DFT results

α-Bi2O5Se was studied in a fit to the RPA's screening (on r²SCAN's bands), where its reciprocal screening length equals 1.29 Å⁻¹.
Within a fit to the RPA's screening (on r²SCAN's bands), monoclinic SiSe2 in P2_1/c is found to have a reciprocal screening length of 1.19 Å⁻¹.
rhombohedral In7AsP6 in R3 was studied in a fit to the RPA's screening (on r²SCAN's bands), where its reciprocal screening length equals 1.18 Å⁻¹.
monoclinic AlGa3CaSr3Li4N8 in Pm was studied in a fit to the RPA's screening (on r²SCAN's bands), where its reciprocal screening length equals 1.33 Å⁻¹.